{"formula": "a-InZnO (In:Zn = 1:1)", "case": "O atom (bonded to 3 In; 3.46 Å from the defect) at an O vacancy holding two H (charge +2; as one H on metal and a hydroxyl; the missing O was bonded to 3 In and 1 Zn; nearest metals Zn at 1.8 Å, In at 2.2 Å, In at 2.3 Å, In at 2.8 Å and In at 3.0 Å)", "xc": "HSE06 on r2SCAN geometries", "remark": "such values missed their lab check; a learned potential made the glass", "quadrupole coupling C_Q of ¹⁷O [MHz]": 5.93}